At the DFT-LDA level, the tetragonal Cu1 Hf1 Ni2 (100) surface in I4/mmm (7.5 Å thick film) shows a density of states within about 0.2 eV of the Fermi level of 0.857 states/eV per atom. According to HSE06 hybrid DFT, monoclinic Cd1 Ga4 P4 Se1 in Cm has a volume of 21.7 Å³/atom.